* manganese nickel silicide Mn5NiSi6 in P3, #143: r2SCAN meta-GGA largest atomic moment 2.30 μB, magnetisation 0.76 T, size of the spin polarisation at Fermi level 75 %, lead of parallel spins over the best other order 21 meV per magnetic atom
* Mg-Fe-Al compound MgFe3Al2 in P-3m1, #164: r2SCAN meta-GGA largest atomic moment 2.81 μB, magnetisation 1.01 T, size of the spin polarisation at Fermi level 41 %, lead of parallel spins over the best other order 4 meV per magnetic atom
* bismuth chromium sulfide Bi2CrS4 in Pnma, #62: r²SCAN+rVV10 (remark: the magnetic order is undecided) largest atomic moment 2.80 μB, magnetisation 0.22 T, size of the spin polarisation at Fermi level 38 %, lead of parallel spins over the best other order 1 meV per magnetic atom
* sodium manganese nitride Na2MnN2 in Ibam, #72: DFT (PBEsol) largest atomic moment 0.72 μB, magnetisation 0.00 T, size of the spin polarisation at Fermi level 0.00 %, lead of parallel spins over the best other order -20 meV per magnetic atom
* cerium iron beryllium boride CeFe2BeB5 in Imm2, #44: r2SCAN meta-GGA largest atomic moment 1.79 μB, magnetisation 0.00 T, size of the spin polarisation at Fermi level 0.00 %, lead of parallel spins over the best other order -33 meV per magnetic atom
* LaNdMn2As2Te2 in P3m1, #156: r²SCAN+rVV10 (remark: 4f moments left out) largest atomic moment 4.08 μB, magnetisation 0.00 T, lead of parallel spins over the best other order -256 meV per magnetic atom
* Pa-Fe-Al compound PaFe2Al in Fm-3m, #225: r2SCAN meta-GGA largest atomic moment 2.48 μB, magnetisation 0.71 T, size of the spin polarisation at Fermi level 26 %, lead of parallel spins over the best other order 27 meV per magnetic atom
* BBi in C2/m, #12: r²SCAN+rVV10 (remark: the magnetic order is undecided) largest atomic moment 0.14 μB, magnetisation 0.01 T, size of the spin polarisation at Fermi level 2 %, lead of parallel spins over the best other order 0.0 meV per magnetic atom
* cobalt palladium selenide CoPd7Se8 in P-4, #81: r2SCAN meta-GGA largest atomic moment 1.26 μB, magnetisation 0.00 T, size of the spin polarisation at Fermi level 0.00 %, lead of parallel spins over the best other order -5 meV per magnetic atom
* tantalum vanadium oxide Ta2VO7 in Pnna, #52: r²SCAN+U+rVV10 (remark: the magnetic order is undecided) largest atomic moment 0.80 μB, magnetisation 0.10 T, lead of parallel spins over the best other order 0.0 meV per magnetic atom
* strontium chromium ruthenium oxide Sr2CrRuO6 in R-3, #148: r2SCAN meta-GGA largest atomic moment 2.15 μB, magnetisation 0.00 T, lead of parallel spins over the best other order -287 meV per magnetic atom
* Fe2SBr2 in P2_1/m, #11: r²SCAN+rVV10 largest atomic moment 3.53 μB, magnetisation 0.00 T, lead of parallel spins over the best other order -165 meV per magnetic atom